Computed values

| compound | space group | theory | result |
|---|---|---|---|
| CaMg4Ag2 | Cmmm | DFT (r2SCAN) | unscreened plasma energy of free electrons 6.69 eV; least unscreened plasma energy over polarisations 6.25 eV; lowest plasmon 9.36 eV; plasmonic quality −ε1/ε2 at 633 nm 2.0; sunlight absorbed by an opaque piece 15 %; daylight through a 10 nm film 37 % |
| EuAl2Si2O8 | P-3c1 | r²SCAN shifted to the HSE06 gap | refractive index at 589 nm (across c) 1.57; refractive index at 589 nm (along c) 1.58 |
| magnesium gold arsenide (MgAuAs) | F-43m | DFT (r2SCAN) | plasma frequency 2.93 eV; rms Fermi velocity 7.54 ×10⁵ m/s; resistivity times mean free path 43.9 ×10⁻¹⁶ Ω m² |
| magnesium rhodium tin phosphide (Mg2Rh5SnP2) | P4/mbm | DFT (r2SCAN) | mean Bader charge (Mg) 1.66 e; mean Bader charge (Rh) -0.64 e; mean Bader charge (Sn) 0.48 e; mean Bader charge (P) -0.30 e |
| cesium lithium rhenium chloride (CsLiReCl6) | P312 | r²SCAN+rVV10 | electron mass (in the ab plane) 9.8 m_e; electron mass (along c) 28 m_e |
| Mn7GeN2 | P4/mmm | DFT (r2SCAN) | colour CIELAB (L*) 74; colour CIELAB (a*) 1; colour CIELAB (b*) 4; colour CIELAB (C*) 5 |
| K3PaSe8 | I-42m | r²SCAN+rVV10 | electron mass (in the ab plane) 11 m_e; electron mass (along c) 7.4 m_e |
| Sc-Co-Bi compound Sc5Co2Bi | I4/mcm | DFT (r2SCAN) | electrons per atom (filled shells, Sc 3d) 1.9; band centre from the Fermi level (filled shells, Sc 3d) -1.63 eV; electrons per atom (filled shells, Co 3d) 7.9; band centre from the Fermi level (filled shells, Co 3d) -1.86 eV; electrons per atom (filled shells, Bi 6s) 1.7; band centre from the Fermi level (filled shells, Bi 6s) -11.54 eV |
| holmium ruthenium boride (HoRuB4) | Pbam | DFT (r2SCAN) | states at the Fermi level 0.13 per eV per atom |
| cesium potassium niobium oxide (CsK2NbO4) | I-42m | r²SCAN+SOC | valence spin splitting 0.00 meV; conduction spin splitting 0.00 meV |
| RaCaGdBiO6 | C2/c | DFT (r2SCAN) | sizes of spin moments (with spin-orbit coupling, Gd) 6.79 μB |
| Y-Ag-Ga compound Y3Ag4Ga4 | Immm | DFT (r2SCAN) | reflectance (450 nm) 40 %; reflectance (550 nm) 45 %; reflectance (633 nm) 54 %; reflectance (650 nm) 56 % |
| La6Ir2AsSe3 | C2/m | r²SCAN+rVV10 | interband ε2 (0.5 eV) 33; interband ε2 (0.75 eV) 25; interband ε2 (1 eV) 10; interband ε2 (1.25 eV) 4.9; interband ε2 (1.5 eV) 3.6; interband ε2 (2 eV) 3.4 |
| LaScIr | P4/nmm | DFT (r2SCAN) | wavelength (dip in reflectance) 550 nm; reflectance (dip in reflectance) 37 % |
| Sc-Hf-Zr compound ScHfZr2 | R3m | DFT (r2SCAN) | field gradient Vzz (Sc) -1.49 ×10²¹ V/m²; field gradient's asymmetry (Sc) 0.00; quadrupole coupling size (Sc) 7.91 MHz; highest NQR line (Sc) 1.69 MHz; field gradient Vzz (Hf) 12.9 ×10²¹ V/m²; field gradient's asymmetry (Hf) 0.00 |
| Na2In2TeS3 | C2 | r²SCAN+rVV10 | theoretical least direct gap with spin-orbit coupling 2.21 eV |
| VWO4 | Pna21 | r²SCAN+U shifted to the HSE06 gap | refractive index at long wavelengths 3.55; electronic permittivity 12.6; refractive index at 589 nm 2.23; birefringence at long wavelengths 0.382; birefringence at 589 nm 0.804; onset of direct absorption at 1 per μm 0.48 eV |
| Sr-Ag-Au compound Sr3Ag3Au2 | Cmcm | DFT (r2SCAN) | colour CIELAB (L*) 80; colour CIELAB (a*) 2; colour CIELAB (b*) 0.00; colour CIELAB (C*) 2 |
| potassium cerium tin selenide (K2Ce2SnSe6) | C2/m | r²SCAN+rVV10 shifted to the HSE06 gap | theoretical onset above band gap 0.13 eV; onset of direct absorption at 10 per μm 1.71 eV; direct absorption at 589 nm 0.18 per μm; efficiency of an ideal solar cell 0.5 μm thick by direct absorption 25.3 % |
| barium actinium aluminum selenide (BaAcAlSe4) | P21/m | r²SCAN+rVV10 | mean Bader basin volume (Ba) 28.0 Å³; mean Bader basin volume (Al) 5.7 Å³; mean Bader basin volume (Ac) 25.4 Å³; mean Bader basin volume (Se) 37.3 Å³ |
| rubidium copper aluminum phosphide (Rb2CuAlP2) | Ibam | r²SCAN+rVV10 | electrons per atom (filled shells, Rb 4p) 6.0; band centre from the valence band top (filled shells, Rb 4p) -12.64 eV; electrons per atom (filled shells, Cu 3d) 9.8; band centre from the valence band top (filled shells, Cu 3d) -2.26 eV; electrons per atom (filled shells, Al 3p) 1.9; electrons per atom (filled shells, P 3p) 4.4 |
| Mg-Au-In compound Mg4Au5In | P4/mmm | DFT (r2SCAN) | states at Fermi level with spin-orbit coupling 0.27 per eV per atom |
| SrFe6Ge6 | P6/mmm | DFT (r2SCAN) | interband ε2 (3 eV) 18; interband ε2 (5 eV) 12 |
| palladium gallium silicide (Pd5GaSi) | P4/mmm | DFT (r2SCAN) | absorption of a small sphere in water (400 to 700 nm) 16 μm²/μm³; absorption of a small sphere in water (700 to 1350 nm) 4.7 μm²/μm³ |
| Sc-Rh-Ag-Ga compound Sc4RhAgGa2 | R-3m | DFT (r2SCAN) | unscreened plasma energy of free electrons 4.07 eV; least unscreened plasma energy over polarisations 3.80 eV; lowest plasmon 13.20 eV; sunlight absorbed by an opaque piece 47 %; daylight through a 10 nm film 36 %; width of hyperbolic range 0.00 eV |
| SrCoTeO5 | C2/c | r²SCAN+U | net magnetic moment 0.00 μB/atom |
| chromium vanadium selenide (CrVSe3) | P21/m | DFT (r2SCAN) | elastic constant (C46) 11.9 GPa |
| scandium iron carbide (ScFeC2) | P4/nmm | DFT (r2SCAN) | states at the Fermi level per eV per atom of its element (Sc 3d) 0.22; states at the Fermi level per eV per atom of its element (Fe 3d) 0.51; states at the Fermi level per eV per atom of its element (C 2p) 0.15 |
| Ca-Y-Ir compound CaYIr4 | F-43m | DFT (r2SCAN) | interband ε2 (0.5 eV) 53; interband ε2 (0.75 eV) 70; interband ε2 (1 eV) 49; interband ε2 (1.25 eV) 53; interband ε2 (1.5 eV) 54; interband ε2 (2 eV) 36 |
| K4AuHI2 | P2/m | r²SCAN+rVV10 | formation energy -0.91 eV/atom |
| Na2IrTeO6 | R3 | DFT (r2SCAN) | electrons per atom (filled shells, Ir 5d) 6.7; band centre from the valence band top (filled shells, Ir 5d) -3.32 eV; electrons per atom (filled shells, Te 5s) 0.8; band centre from the valence band top (filled shells, Te 5s) -10.50 eV; electrons per atom (filled shells, Te 5p) 1.3; band centre from the valence band top (filled shells, Te 5p) -6.71 eV |
| yttrium iridium boride (Y3IrB7) | Cmcm | DFT (r2SCAN) | nearest neighbours (B–B) 1.76 Å; nearest neighbours (Ir–B) 2.32 Å; nearest neighbours (Y–B) 2.63 Å |